Calculations on TiZrTaSe6 in P3m1 with DFT-LDA yield a mean density of states in a window of roughly ±0.2 eV centred on E_F of 0.412 states/eV per atom.
Calculations on NbGaF3 in Pm-3m with SCAN yield a mean density of states in a window of roughly ±0.2 eV centred on E_F of 1.286 states/eV per atom.
Calculations on scandium disilicide in Cmcm (lattice fixed to that of ScGe2) with GAM (remark: doubtful: it relaxed to a cell whose proportions differ from the given one's by over 8%) yield a mean density of states in a window of roughly ±0.2 eV centred on E_F of 0.415 states/eV per atom.
With PBEsol+U, we obtain for EuCo4P3 in P4/mmm a mean density of states in a window of roughly ±0.2 eV centred on E_F of 0.489 states/eV per atom, a spin polarisation near the Fermi level of 8.65 % and a largest atomic spin magnetic moment of 6.673 μB.
Calculations on YScSe in P4/nmm ((001) in-plane biaxial strain of +0.8%) with DFT (PBEsol) yield a mean density of states in a window of roughly ±0.2 eV centred on E_F of 0.811 states/eV per atom, an energy relative to the unstrained structure of 1.309 meV per atom and an avg. in-plane stress (+ = tension) of 1.319 GPa.
Calculations on AlB2-type zirconium diboride (uniaxial strain ∥ [0001]: +2%, transverse dimensions constant) with DFT (PBEsol) yield a mean density of states in a window of roughly ±0.2 eV centred on E_F of 0.105 states/eV per atom, an energy relative to the unstrained structure of 5.485 meV per atom and an axial stress under uniaxial loading (tensile positive) of 8.617 GPa.
Calculations on La2CuSn6 in Amm2 (+2% biaxial strain in the (001) plane) with DFT (PBEsol) yield a mean density of states in a window of roughly ±0.2 eV centred on E_F of 0.296 states/eV per atom, an energy relative to the unstrained structure of 7.961 meV per atom and an avg. in-plane stress (+ = tension) of 2.385 GPa.
Calculations on Ir3GaGe2 in P6/mmm with HSE03 yield a mean density of states in a window of roughly ±0.2 eV centred on E_F of 0.312 states/eV per atom.
With HSE06 hybrid DFT, we obtain for CuSnBi2 in I-42d a mean density of states in a window of roughly ±0.2 eV centred on E_F of 0.467 states/eV per atom.
Calculations on Co2PtPd in P4/mmm (ε_[001] = -0.5%, uniaxial) with r2SCAN meta-GGA yield a mean density of states in a window of roughly ±0.2 eV centred on E_F of 0.794 states/eV per atom, a spin polarisation near the Fermi level of -64.40 %, a largest atomic spin magnetic moment of 2.163 μB, an orbital moment of the most magnetic element of 0.103 μB and an axial stress under uniaxial loading (tensile positive) of -1.041 GPa.
Calculations on YFe2C2 in I4/mmm with HISS yield a mean density of states in a window of roughly ±0.2 eV centred on E_F of 0.197 states/eV per atom.
With MS-PBEl, we obtain for MoCo4Al5 in P4/mmm ((100) in-plane biaxial strain of -2%) (remark: doubtful: the average over energy may be far from the value at the Fermi level itself, and can even change the other way) a mean density of states in a window of roughly ±0.2 eV centred on E_F of 0.559 states/eV per atom.
With HSE06 hybrid DFT, we obtain for Cu2Te2Se in C2/m a mean density of states in a window of roughly ±0.2 eV centred on E_F of 0.414 states/eV per atom.
With r2SCAN meta-GGA, we obtain for MoCoCu2 in P4/mmm (lattice fixed to that of MoCoNi2) a mean density of states in a window of roughly ±0.2 eV centred on E_F of 1.001 states/eV per atom, an avg. Fermi velocity v_F of 2.411 10⁵ m/s, a spin polarisation near the Fermi level of 28.85 % and a largest atomic spin magnetic moment of 1.740 μB.
Calculations on CoCuAs in P4/nmm with DFT (PBEsol) yield a mean density of states in a window of roughly ±0.2 eV centred on E_F of 0.785 states/eV per atom, a spin polarisation near the Fermi level of 8.05 % and a largest atomic spin magnetic moment of 0.109 μB.
With SCAN, we obtain for V3B2 in P4/mbm (-0.8% biaxial strain in the (001) plane) a mean density of states in a window of roughly ±0.2 eV centred on E_F of 0.323 states/eV per atom.
With r2SCAN meta-GGA, we obtain for Sc4RhPt2Pd in R-3m a mean density of states in a window of roughly ±0.2 eV centred on E_F of 0.535 states/eV per atom.
Calculations on Al2Zr2TeSe in P4mm with HSE06 hybrid DFT yield a mean density of states in a window of roughly ±0.2 eV centred on E_F of 0.496 states/eV per atom.
With TPSS, we obtain for B2 NiTi (under 8 GPa) a mean density of states in a window of roughly ±0.2 eV centred on E_F of 1.330 states/eV per atom and an avg. Fermi velocity v_F of 3.564 10⁵ m/s.
With DFT (PBEsol), we obtain for Pt7Pb in Fm-3m (+1% biaxial strain in the (110) plane) (remark: doubtful: the average over energy may be far from the value at the Fermi level itself, and can even change the other way) a mean density of states in a window of roughly ±0.2 eV centred on E_F of 1.148 states/eV per atom.
With r2SCAN+SOC, we obtain for L10 NiFe in P4/mmm (+2.25% shear strain between [001] and [110]) a mean density of states in a window of roughly ±0.2 eV centred on E_F of 0.566 states/eV per atom, a largest atomic spin magnetic moment of 2.849 μB and a highest atom-resolved orbital moment m_L in absolute value of 0.041 μB. As measured, unstrained Fe0.5Ni0.5 (alloy, Fm-3m) has an ordered moment of 2.6 μB (for Fe, neutron diffraction and magnetometry).
Calculations on LaAlSi2 in P-3m1 with WC yield a mean density of states in a window of roughly ±0.2 eV centred on E_F of 0.312 states/eV per atom.
Calculations on TaGe2 in P6222 with optB86b-vdW yield a mean density of states in a window of roughly ±0.2 eV centred on E_F of 0.373 states/eV per atom.
Calculations on CaVCrB6 in Imm2 (biaxially strained by +1.6% in the (001) plane, cell otherwise fixed) with HSE06 hybrid DFT yield a mean density of states in a window of roughly ±0.2 eV centred on E_F of 0.298 states/eV per atom, an energy relative to the unstrained structure of 7.571 meV per atom and an avg. in-plane stress (+ = tension) of 7.889 GPa.
Calculations on Ca4Ni4Al in C2/m with DFT-LDA (remark: doubtful) yield a mean density of states in a window of roughly ±0.2 eV centred on E_F of 0.533 states/eV per atom.
Calculations on Lu4AsTe3 in Cmmm with DFT-LDA yield a mean density of states in a window of roughly ±0.2 eV centred on E_F of 0.408 states/eV per atom.
With DFT (PBEsol), we obtain for Pt2Pd3Si4 in P3m1 (under 2.5 GPa) a mean density of states in a window of roughly ±0.2 eV centred on E_F of 0.384 states/eV per atom.
With DFT (PBEsol), we obtain for IrCuZnGa in I-4m2 a mean density of states in a window of roughly ±0.2 eV centred on E_F of 0.310 states/eV per atom and an avg. Fermi velocity v_F of 7.189 10⁵ m/s.
With DFT (PBEsol), we obtain for InAu2Sb3 in Imm2 a mean density of states in a window of roughly ±0.2 eV centred on E_F of 0.458 states/eV per atom.
Calculations on BaGd2Se3 in P-3m1 (lattice fixed to that of BaLa2Se3) with PBEsol+SOC yield a mean density of states in a window of roughly ±0.2 eV centred on E_F of 1.756 states/eV per atom, a largest atomic spin magnetic moment of 6.584 μB and a highest atom-resolved orbital moment m_L in absolute value of 0.371 μB.
With DFT (PBEsol), we obtain for ScSbS in P4/nmm a mean density of states in a window of roughly ±0.2 eV centred on E_F of 0.114 states/eV per atom.
With DFT (PBEsol), we obtain for Mo2VSi2 in P4/mbm (biaxially strained by +2.4% in the (001) plane, cell otherwise fixed) a mean density of states in a window of roughly ±0.2 eV centred on E_F of 0.891 states/eV per atom, an energy relative to the unstrained structure of 22.73 meV per atom and an avg. in-plane stress (+ = tension) of 10.58 GPa.